aqueous [Ti(C5H7O2)(OH)(H2O)3]²⁺ ion, octahedral, singlet, ligand bound by 2 carbonyl O; ligand, in any protonation state: acetylacetonate; B3LYP-D4/C-PCM with no outer waters; bond length from Ti to the ligand's carbonyl O: 1.909 Å; bond length from Ti to hydroxide: 1.762 Å; shortest bond length from Ti to water: 2.087 Å; longest bond length from Ti to water: 2.108 Å